{"compound": "Hf atom occupying an Ir site in amorphous Ir45Ta55", "system": "site-averaged", "method": "RPBE on r2SCAN geometries", "remark": "not checked against measurements; a learned potential made the glass; only 1 site gave a value; sites were chosen for an easy hop of the host's atom", "binding energy to a neighbouring Ir vacancy (positive if they attract) [eV]": -0.06}
{"compound": "4H-SiC", "system": "complex formed by a vanadium substitutional on Si and F in an interstitial position, polytype 4H, defect charge +2, Si position with 4-fold C coordination at 1.88-1.89 Å", "method": "r²SCAN", "Bader charge of C (one atom 3.6 Å from the defect's centre) [e]": -2.71, "Bader charge of Si (one atom 5.0 Å from the defect's centre) [e]": 2.71}
{"compound": "tetragonal (P42/nmc) ZrO2 with Al on 6.25% of the cation sites and Cl on 3.12% of the anion sites", "system": "stress-free, one quasi-random Zr30Al2O62Cl2 cell", "method": "r2SCAN+rVV10", "remark": "not checked against measurements", "Hill bulk modulus [GPa]": 175, "Hill shear modulus [GPa]": 53}
{"compound": "zinc-blende GaAs", "system": "Mn substitutional on Ga, charge 0, spin 2, about C3v symmetry, nucleus: As with 4 Ga at 2.44 to 2.45 Å, 6.21 Å from the atom with the most spin, mean of 6 alike", "method": "HSE", "remark": "the isotropic part lacks core polarization; in a test radical the isotropic part was over 25% off the all-electron value", "isotropic ⁷⁵As hyperfine coupling a [MHz]": 4.77, "axial ⁷⁵As hyperfine coupling b (A∥ = a + 2b) [MHz]": 0.46}